{"formula": "AsCuSr", "case": "(11-20) thin film, thickness ≈ 8 Å, indices referred to the ordered cell", "xc": "HISS", "remark": "doubtful: this k-mesh is coarse for a metal", "VBM depth below vacuum [eV]": 3.70}
{"formula": "GeSc2Te4", "sg": "#119", "case": "(100) surface plane, thickness t = 14.6 Å", "xc": "MS1", "VBM depth below vacuum [eV]": 4.76}
{"formula": "Al2As6Ga3In", "sg": "#5", "case": "(100) surface plane, thickness t = 12.1 Å", "xc": "r²SCAN+D3(BJ)-ATM", "VBM depth below vacuum [eV]": 5.34}
{"formula": "BaFeH8Mg2", "sg": "#164", "case": "(10-10) surface plane, thickness t = 3.9 Å", "xc": "MS2", "VBM depth below vacuum [eV]": 4.00}
{"formula": "MgO4Zn3", "sg": "#139", "case": "(100) surface plane, thickness t = 6.4 Å", "xc": "HSE", "VBM depth below vacuum [eV]": 5.60}
{"formula": "ClSbSe", "sg": "#12", "case": "isolated sheet, 4-layer", "xc": "r²SCAN+D3(BJ)", "VBM depth below vacuum [eV]": 6.04}
{"formula": "BaCuAs", "sg": "I41md", "case": "(100) surface, 4.4 Å film", "xc": "HSE", "VBM depth below vacuum [eV]": 1.82}
{"formula": "HgZnS2", "case": "(100) film, about 10 Å thick (on the ordered crystal's own axes), with Se for the outermost S", "xc": "PBEsol+D3", "VBM depth below vacuum [eV]": 5.73}